{"formula": "Cr₂Pt₉Sb", "sg": "P4/mmm", "xc": "DFT (r2SCAN)", "formation energy [eV per atom]": -0.28}
{"formula": "CuMnWO₆", "sg": "P4₂nm", "xc": "r2SCAN+U", "nearest neighbours (Mn–O) [Å]": 1.87, "nearest neighbours (W–O) [Å]": 1.90, "nearest neighbours (Cu–O) [Å]": 1.99}
{"formula": "Sr10TiRu4O20", "sg": "I4/mmm", "xc": "DFT (r2SCAN)", "formation energy [eV per atom]": -2.55}
{"formula": "Ag₂GeTe₂Se", "sg": "Cmc2₁", "xc": "r2SCAN+rVV10", "electron density of states mass [m_e]": 0.087, "effective density of conduction states at 300 K [per cm³]": 6.4e+17, "distance to the next conduction band [eV]": 0.67, "hole mass [m_e]": 0.81, "hole density of states mass [m_e]": 1.2, "effective density of valence states at 300 K [per cm³]": 3.5e+19}
{"formula": "LaYIn₄", "sg": "F4̄3m", "xc": "DFT (r2SCAN)", "interband ε2 (0.5 eV)": 28, "interband ε2 (0.75 eV)": 40, "interband ε2 (1 eV)": 53, "interband ε2 (1.25 eV)": 44, "interband ε2 (1.5 eV)": 34, "interband ε2 (2 eV)": 34}
{"formula": "Ag6AuSb", "sg": "P4/mmm", "xc": "DFT (r2SCAN)", "mean interband ε2 from 800 to 2500 nm": 44}
{"formula": "AgGaTe₂", "sg": "P2₁/c", "xc": "r2SCAN+rVV10", "band centre from the valence band top (filled shells, Te 5s) [eV]": -11.24, "electrons per atom (filled shells, Te 5p)": 4.4, "band centre from the valence band top (filled shells, Te 5p) [eV]": -2.72}
{"formula": "NaTiSnCl₆", "sg": "C2/c", "xc": "r2SCAN+U+rVV10 shifted to the HSE06 gap", "refractive index at long wavelengths": 1.98, "electronic permittivity": 3.90, "refractive index at 589 nm": 2.07, "birefringence at long wavelengths": 0.025, "birefringence at 589 nm": 0.034, "onset of direct absorption at 1 per μm [eV]": 2.65}
{"formula": "K₂PbBeBr₆", "sg": "R3", "xc": "r2SCAN+rVV10", "nearest neighbours (Be–Br) [Å]": 2.09, "nearest neighbours (Pb–Br) [Å]": 2.78, "nearest neighbours (K–Br) [Å]": 3.18}
{"formula": "Cs2RhO3", "sg": "Cmcm", "xc": "r2SCAN+rVV10", "hole mass (along c) [m_e]": 13, "hole mass (along b) [m_e]": 48}
{"formula": "C₂₈H₂₉ClCuN₃O₄", "sg": "P1", "xc": "hybrid DFT (HSE06)", "computed band gap [eV]": 3.60}
{"formula": "CuSiF₆", "sg": "P1̄", "xc": "DFT (r2SCAN)", "formation energy [eV per atom]": -2.80}